Calculated properties

Task: estimate the HSE06 result for Cs₆H₂Br₃Cl in C2/m, #12.
Answer: calculated minimum direct band gap 4.36 eV and calculated band gap including spin-orbit coupling 4.36 eV

Q: What does r2SCAN+rVV10 give for UIBr₆ in C2/m, #12?
A: The calculated minimum direct band gap is 1.31 eV and the calculated band gap including spin-orbit coupling is 1.12 eV.

Task: estimate the HSE06 result for the potassium chromium selenide K₂CrSe₃ in C2/c, #15.
Answer: calculated minimum direct band gap 0.46 eV

Task: estimate the HSE06 result for C14H14N2O2S in P-1.
Answer: calculated minimum direct band gap 3.46 eV and calculated band gap including spin-orbit coupling 3.45 eV

Task: estimate the HSE06 result for K₂VO₂(PO₄) in P2₁/c, #14.
Answer: calculated minimum direct band gap 5.12 eV and calculated band gap including spin-orbit coupling 5.10 eV

Task: estimate the HSE06 result for the barium indium zirconium telluride Ba₂InZrTe₅ in Cmc2₁, #36.
Answer: calculated minimum direct band gap 0.49 eV

Task: estimate the HSE06 result for C7H17Cl3NOTa in P-1.
Answer: calculated minimum direct band gap 4.28 eV, calculated band gap including spin-orbit coupling 4.19 eV and calculated smallest same-k valence-to-conduction gap with SOC 4.24 eV

Task: estimate the HSE06 result for Sn₂SeS₃ in R-3m, #166.
Answer: calculated minimum direct band gap 1.63 eV, calculated band gap including spin-orbit coupling 1.53 eV and calculated smallest same-k valence-to-conduction gap with SOC 1.53 eV